Computed values

Within GGA-PBEsol, TlBiSeTe (R3m) (-3% biaxial strain in the (0001) plane, other dimensions held) is found to have a mean nearest-neighbour (NN) spacing of 3.009 Å, a minimum first-shell coordination distance d_min of Se of 2.948 Å and a d_max from Se to its first coordination shell of 3.075 Å.

AsC2ClV4 (#187) (same cell size and shape as Co4C2AsCl) was studied in r2SCAN meta-GGA, where its mean nearest-neighbour (NN) spacing equals 2.112 Å and its average distance from the V site to its 3 nearest neighbors equals 2.004 Å.

BNb2O (#166) (same cell size and shape as Nb2CO) was studied in GGA-PBE, where its mean nearest-neighbour (NN) spacing equals 2.226 Å and its average distance from the B site to its 6 nearest neighbors equals 2.187 Å.

Within GGA-PBEsol, Ge4NiPd2Pt (#6) (+3% equibiaxial strain in (100), other strain components zero) is found to have a mean nearest-neighbour (NN) spacing of 2.467 Å, a minimum first-shell coordination distance d_min of Ni of 2.430 Å and a d_max from Ni to its first coordination shell of 2.592 Å.